- Ir1 Mo2 Rh1 in P4/mmm: revTPSS (remark: doubtful: it includes the strain energy of another functional's geometry) energy of mixing from MoIr and MoRh in the P4/mmm structure -5.223 meV/atom